{"compound": "wurtzite gallium(III) nitride", "system": "palladium substitutional on gallium, charge -1, spin 1, about Cs symmetry, nucleus: N with 3 Ga at 1.87 to 1.91 Å and 1 Pd at 2.15 Å, 2.15 Å from the atom with the most spin, mean of 2 alike", "method": "DD-PBE0 on HSE06 geometries", "isotropic ¹⁴N hyperfine coupling a [MHz]": 4.48, "axial ¹⁴N hyperfine coupling b (A∥ = a + 2b) [MHz]": 2.28, "quadrupole coupling eQVzz/h of ¹⁴N [MHz]": -0.99, "net spin on the atom (in its Voronoi cell) [electrons]": 0.116}